Computed values

Crystal; Space group; Functional; Calculated band-gap energy [eV]
Cs2MgSiO4; I-4, No. 82; DD-r2SCANH with spin-orbit coupling; 7.97